Calculations on In2GaAlP2As2 [Pm] with PBE yield an alloy formation enthalpy from the Pm parent compounds Ga₃AlP₂As₂ and In₃AlP₂As₂ of 6.346 meV per atom.